r2SCAN+rVV10 run on clean (110) surface of molybdenum, band of the B-Cl stretch of Cl bonded to B and two Mo (mixed with the Mo-B stretch of B bonded to two Cl and three Mo; B-Cl stretch of Cl bonded to B and Mo; one mode per cell) at the reacting site after the step BCl3 → BCl2* + Cl*, 1.1 nm² surface cell (remark: the product may have lower forms) finished: average interatomic distance in the bonds that stretch = 1.923 angstrom, longitudinal Cartesian force constant between the bonded atoms = 4.6 eV/Å², relative contribution of the named vibration to the band = 40 %
RPBE on r2SCAN geometries run on Ni2Al3 in P-3m1, Sn migration by the vacancy mechanism, starting from Sn on Ni's site and a vacancy of Ni, whose lowest pair has Sn moved to Al's site (remark: not checked against measurements; the host rearranges differently round the pair and the lone vacancy) finished: binding energy of the solute–vacancy pair (positive values mean binding) = 1.19 eV
HSE06 on r2SCAN geometries run on amorphous ternary oxide containing gallium and zinc in a mole ratio of 2 to 1, Zn atom (bonded to 5 O; to 6 O without the defect; 2.97 Å from the defect) at an O vacancy with one H 2.5 Å away (charge -1; as H on metal; the missing O was bonded to 2 Ga and 2 Zn; the metals nearest to the vacant site are Zn at 1.6 Å, Ga at 2.1 Å, Ga at 2.2 Å, Zn at 2.4 Å and Ga at 3.6 Å) (remark: such values missed their lab check; a learned potential made the glass; metals trap two of the electrons) finished: ⁶⁷Zn quadrupolar coupling constant C_Q = 21.7 MHz
RPBE//rev-vdW-DF2 run on reaction Hf(CH3O)(MeCp)2(CH3)* → Hf(CH3O)(MeCp)(CH3)* + (MeCp)* on Si-terminated HfSi(210) (axes b < c < a) (remark: this method puts whole depositions too far uphill) finished: ΔE of reaction with adsorbates at infinite separation = -1.05 eV
rev-vdW-DF2 run on clean RuAl(110), ordered monolayer of the thiol C8H18S (R-SH → RS* + ½ H2, R = octyl) (remark: not checked against measurements; r2SCAN+rVV10's magnetism here may be an artefact; a small difference, which magnifies errors) finished: energy change per molecule added on taking the packing density from 3.19 to 3.99 per nm² (negative if energy is released) = -2.8 eV, energy change per molecule added on taking the packing density from 3.99 to 5.32 per nm² (negative if energy is released) = -1.9 eV
HSE06 run on rutile (titania), substitutional ruthenium impurity at the titanium site, charge -1, spin 1/2, about D2h symmetry, nucleus: Ru with 6 O at 2.00 to 2.05 Å, part of the defect and with the most spin finished: spin density integrated over the atom's Voronoi cell = 0.830 electrons, PAW-sphere s spin population of the atom = 0.004 electrons, l = 1 component of the spin population in the atom's PAW sphere = 0.003 electrons, integrated d spin density inside the atomic PAW sphere = 0.798 electrons
r2SCAN run on amorphous mixed oxide of indium, gallium and zinc in the atomic proportions 3:1:1, O atom (bonded to 2 In and 2 Zn; 3.10 Å from the defect) at an O vacancy holding two H (charge 0; as two H on metals; the missing O was bonded to 3 In and 1 Zn; nearest metals In at 2.1 Å, In at 2.1 Å, Zn at 2.3 Å, In at 2.5 Å and Zn at 2.9 Å) (remark: not checked against measurements; a learned potential made the glass; with the core hole its sign may differ) finished: O 1s binding energy shift in the initial-state approximation, relative to the O mean in the pristine film = 0.41 eV, O 1s BE shift (initial state only, same atom, defective minus pristine) = 0.06 eV
HSE06 ΔSCF on r2SCAN geometries run on monoclinic HfO2 in P21/c, Sc on Hf's site next to interstitial Cu, charge 0, atom: O with 1 Cu at 2.05 Å, 3 Hf at 2.18 to 2.28 Å and 1 Sc at 2.28 Å, 2.0 Å from the defect (remark: such values missed their lab check) finished: oxygen 1s core-electron binding energy minus its value at the same site in the defect-free lattice = 0.04 eV, O 1s BE shift referenced to the mean over O sites in the pristine host = 0.30 eV
HISS run on nitrogen substituting for oxygen in amorphous indium zinc oxide with In:Zn = 5:1, in place of an O atom that had three In nearest neighbors at 2.05, 2.09 and 2.09 Å (remark: a learned potential made the glass; not checked against measurements, and a related check on crystals missed; a single hole may be bound too weakly; one site in one model; may include the glass's own relaxation; includes a lasting rearrangement of the glass) finished: effective correlation energy U = -0.24 eV
LAK on r2SCAN geometries run on amorphous mixed oxide of indium, gallium and zinc in the atomic proportions 1:3:2, Zn atom (bonded to 5 O; to 4 O without the defect; 3.65 Å from the defect) at interstitial H (charge -1; as a hydroxyl; nearest metals Ga at 2.3 Å, Zn at 2.4 Å, Zn at 2.7 Å, In at 2.8 Å and Ga at 2.8 Å) (remark: such values missed their lab check; a learned potential made the glass; metals trap two of the electrons, and in HSE06 such forms are almost never as stable as charge +1; includes a lasting rearrangement of the glass) finished: ⁶⁷Zn quadrupolar coupling constant C_Q = -26.2 MHz
r2SCAN run on amorphous InGaZnO4 (cooled at 270 K/ps), In atom (bonded to 5 O; 3.24 Å from the defect) at an O vacancy with one H 2.1 Å away (charge -1; as H on metal; the missing O was bonded to 1 Ga and 3 Zn; the metals nearest to the vacant site are Ga at 1.7 Å, Zn at 1.8 Å, Zn at 2.0 Å, Zn at 2.6 Å and Zn at 2.7 Å) (remark: not checked against measurements; a learned potential made the glass; it may ionize in a larger cell; metals trap two of the electrons, and in HSE06 such forms are almost never as stable as charge +1; includes a lasting rearrangement of the glass; without the cell's charged background, about 0.2 eV higher per unit of positive charge; with the core hole its sign may differ) finished: In 1s binding energy shift in the initial-state approximation, relative to the In mean in the pristine film = 0.06 eV, In 1s BE shift (initial state only, same atom, defective minus pristine) = 0.00 eV
HSE06 run on hexagonal La2O3 in P-3m1, interstitial O, net spin 0 μB at charge +2 and 1 μB at charge +1, in a metastable form at charge +1 (remark: one charge is never the lowest (negative U)) finished: E(2+/+) - E_VBM = 1.32 eV, E_CBM - E(2+/+) = 3.92 eV